Calculated properties

A Ga atom (bonded to 5 O at 1.88 to 2.06 Å; 4.1 Å into the amorphous In3GaZn2O8 from the interface) in a stack of amorphous Al2O3 on amorphous In3GaZn2O8 was studied in hybrid DFT (HSE06) (remark: one small model of the interface), where its ground-state IAO charge of Ga equals 1.01 e.
A Ga atom (bonded to 1 H at 1.60 Å and 3 N at 1.95 to 1.96 Å; 2.3 Å from the defect's centre; 0.7 Å into the GaN from the interface at the Ga face (0001) of GaN) at an N vacancy (charge -1; 1.5 Å into the amorphous Si3N4 from the interface at the Ga face (0001) of GaN) in a stack of GaN/Si3N4 heterostructure formed on the polar surfaces of GaN was studied in hybrid DFT (HSE06) (remark: one small model of the interface; a bond of the stack has broken), where its ground-state IAO charge of Ga equals 0.73 e.
A Ga atom (bonded to 1 O at 1.81 Å and 3 N at 1.96 to 1.99 Å; 0.6 Å into the GaN from the interface) in a stack of SiO2 on (1-100) GaN was studied in hybrid DFT (HSE06) (remark: one small model of the interface), where its ground-state IAO charge of Ga equals 0.96 e.
A Ga atom (bonded to 4 O at 1.85 to 2.00 Å; 1.8 Å from the defect's centre; 0.8 Å into the amorphous Al2O3 from the interface) at an O vacancy with added 2 H (charge +4; 0.7 Å into the amorphous InGa3Zn2O8 from the interface) in a stack of amorphous Al2O3 on amorphous InGa3Zn2O8 was studied in hybrid DFT (HSE06) (remark: one small model of the interface; includes a wider rearrangement of the stack; the passivant doesn't stay bonded at the defect), where its ground-state IAO charge of Ga equals 1.16 e.
A Ga atom (bonded to 4 N at 1.95 to 1.97 Å; 3.4 Å from the defect's centre; 6.1 Å into the Al0.25Ga0.75N from the interface at the N face (000-1) of GaN) at interstitial H (charge +1; 4.9 Å into the Al0.25Ga0.75N from the interface at the N face (000-1) of GaN) in a stack of Al0.25Ga0.75N/GaN(0001) with the Al0.25Ga0.75N coherently strained to the substrate was studied in hybrid DFT (HSE06) (remark: one small model of the interface; the alloy is an ordered stand-in), where its ground-state IAO charge of Ga equals 0.86 e.
Within hybrid DFT (HSE06), a Ga atom (bonded to 4 As at 2.45 to 2.46 Å; 7.8 Å into the GaAs from the interface) in a stack of Al0.25Ga0.75As/GaAs(001) with the Al0.25Ga0.75As coherently strained to the substrate (remark: one small model of the interface; the alloy is an ordered stand-in) is found to have a ground-state IAO charge of Ga of 0.08 e.
A Ga atom (bonded to 3 N at 1.94 Å; 2.0 Å from the defect's centre; 6.0 Å into the Al0.25Ga0.75N from the interface at the Ga face (0001) of Al0.25Ga0.75N) at an N vacancy (charge +1; 6.1 Å into the Al0.25Ga0.75N from the interface at the N face (000-1) of Al0.25Ga0.75N) in a stack of Al2O3 on (0001) Al0.25Ga0.75N was studied in hybrid DFT (HSE06) (remark: one small model of the interface; the glass has partly ordered), where its ground-state IAO charge of Ga equals 0.68 e.
A Ga atom (bonded to 4 P at 2.38 to 2.39 Å; 2.1 Å into the In0.5Ga0.5P from the interface) in a stack of In0.5Ga0.5P/GaAs(001) with the In0.5Ga0.5P coherently strained to the substrate was studied in hybrid DFT (HSE06) (remark: one small model of the interface; the alloy is an ordered stand-in), where its ground-state IAO charge of Ga equals 0.15 e.
Within hybrid DFT (HSE06), a Ga atom (bonded to 2 O at 1.82 to 1.88 Å and 2 As at 2.39 to 2.42 Å; 0.8 Å into the GaAs from the interface) in a stack of Ga-terminated GaAs(001) capped with HfO2 (remark: one small model of the interface) is found to have a ground-state IAO charge of Ga of 0.62 e.
A Ga atom (bonded to 5 O at 1.86 to 2.12 Å; 5.2 Å into the amorphous InGaZnO4 from the interface) in a stack of SiO2 on InGaZnO4 (both amorphous) was studied in hybrid DFT (HSE06) (remark: one small model of the interface), where its ground-state IAO charge of Ga equals 1.07 e.
Within hybrid DFT (HSE06), a Ga atom (bonded to 4 O at 1.78 to 1.86 Å; 0.6 Å into the β-Ga2O3 from the interface) in a stack of amorphous-SiO2/β-Ga2O3(010) stack (remark: one small model of the interface) is found to have a ground-state IAO charge of Ga of 1.19 e.
Within hybrid DFT (HSE06), a Ga atom (bonded to 1 H at 1.59 Å and 3 As at 2.43 to 2.50 Å; 1.2 Å into the In0.5Ga0.5As from the interface) in a stack of Al2O3 on (110) In0.5Ga0.5As (remark: one small model of the interface; the alloy is an ordered stand-in) is found to have a ground-state IAO charge of Ga of 0.06 e.
Within hybrid DFT (HSE06), a Ga atom (bonded to 4 N at 1.96 to 1.97 Å; 6.0 Å into the Al0.5Ga0.5N from the interface at the N face (000-1) of GaN) in a stack of pseudomorphic Al0.5Ga0.5N on GaN(0001) (remark: one small model of the interface; the alloy is an ordered stand-in) is found to have a ground-state IAO charge of Ga of 0.84 e.
Within hybrid DFT (HSE06), a Ga atom (bonded to 3 O at 1.83 to 1.98 Å and 1 N at 1.89 Å; bonded to the added N; 3.9 Å into the amorphous InGaZnO4 from the interface) at an O vacancy with added N (charge -1; 2.5 Å into the amorphous InGaZnO4 from the interface) in a stack of amorphous Al2O3 on amorphous InGaZnO4 (remark: one small model of the interface; includes a wider rearrangement of the stack) is found to have a ground-state IAO charge of Ga of 0.94 e.
Within hybrid DFT (HSE06), a Ga atom (bonded to 4 O at 1.82 to 1.86 Å; 6.5 Å into the amorphous InGa3Zn2O8 from the interface) in a stack of HfO2 on InGa3Zn2O8 (both amorphous) (remark: one small model of the interface) is found to have a ground-state IAO charge of Ga of 1.08 e.
Within hybrid DFT (HSE06), a Ga atom (bonded to 4 O at 1.83 to 1.89 Å; 0.5 Å into the amorphous InGaZn4O7 from the interface) in a stack of amorphous HfO2 on amorphous InGaZn4O7 (remark: one small model of the interface) is found to have a ground-state IAO charge of Ga of 0.95 e.